DFT results

With RPBE ΔSCF on r²SCAN+rVV10 geometries, we obtain for a surface Ir atom (bonded to 9 Ir, and to Cl of the adsorbate; 0.1 Å above the adsorbate-free surface's top heavy atom; one of 4 alike) beside intact adsorbed WCl6 on pristine Ir(111) (θ = 0.98 nm⁻²) (remark: its lab check passed, but had no case like this; at best metastable, as a reacted form is lower) an Ir 4f7/2 binding energy (referenced to the Fermi level, calibrated to one measured line) of 60.60 eV and an iridium 4f7/2 core-electron binding energy shift (ΔCEBE) from the same level in the substrate of -0.21 eV.